First-principles data

Formula; Case; Functional; Remark; Site-averaged aa component of the Be Born effective charge tensor [e]; Average Born dynamical charge of Be along b [e]; Average Born effective charge of Be along the c axis [e]; Site-averaged aa component of the Mg Born effective charge tensor [e]; Average Born dynamical charge of Mg along b [e]; Average Born effective charge of Mg along the c axis [e]
NaCl-type MgO with 4 Be substituted for Mg per 16 formula units; single SQS, (001) film under -2% biaxial strain, space group P1, pseudocubic axes a ≤ b; PBEsol on r2SCAN+rVV10 geometries; not checked against measurements; 1.90; 1.91; 1.82; 1.95; 1.96; 1.99